Computed values

Q: What does transition-state theory on rev-vdW-DF2//r²SCAN+rVV10 (no better than guessing on published processes) give for the initial uptake of bis(cyclopentadienyl)dihydridomolybdenum with no inhibitor on clean Mo(110) vs. a-Si3N4 bearing 4.3 NH2/nm² and 4.3 NH/nm² (precursor at 10 Pa) (remark: this method missed its lab check on sticking probabilities; first steps on ideal surfaces, not a film's selectivity; one patch of a glass that a learned potential made; the slab has a lower form; this approach missed its lab check on selectivity; uptake on Mo(110) may be too high)?
A: The log10[uptake rate on Mo(110) / uptake rate on Si3N4] at 150 °C is 21.3, the log10[uptake rate on Mo(110) / uptake rate on Si3N4] at 250 °C is 18.3 and the log10[uptake rate on Mo(110) / uptake rate on Si3N4] at 350 °C is 16.2.